Calculated properties

Task: estimate the HSE06 result for the arsenic-vacancy pair (As_Si–Va_Si) in 4H-SiC (energetically preferred configuration in each charge state) (remark: not checked against measurements).
Answer: lowest principal value of the elastic dipole (positive if it expands the crystal) (charge -3, Fermi level at the valence band top) 7.1 eV, middle principal value of the elastic dipole (positive if it expands the crystal) (charge -3, Fermi level at the valence band top) 7.8 eV and highest principal value of the elastic dipole (positive if it expands the crystal) (charge -3, Fermi level at the valence band top) 16.5 eV